DFT (PBEsol) gives Y2GaGe in Amm2 a bulk modulus of 81 GPa.
DFT-LDA predicts that Y2CBr2 in R-3m has a theoretical band gap of 0.8 eV.
r2SCAN meta-GGA gives Sc2HfWO in P4/mmm a formation energy of -1.1 eV per atom.
PET-OMat-S (machine-learned potential) gives FeSn2 in P4/mmm a highest zone-centre vibration of the computed cell of 184.4 cm⁻¹.
r2SCAN meta-GGA gives Ce2CuO4 in Cmce a volume of 13 Å³ per atom.
HSE06 hybrid DFT gives cubic perovskite BaMoO3 in Pm-3m ((001) in-plane biaxial strain of +2.4%) (remark: without LO-TO splitting) a highest zone-center phonon frequency of 601 cm⁻¹.
HSEsol gives Mo2Sn3Pb in Fmm2 a volume of 20 Å³ per atom.
r2SCAN meta-GGA gives tetragonal perovskite SrRuO3 in I4/mcm ((110) in-plane biaxial strain of +1%) a strain normal to the (110) plane of -0.621 %.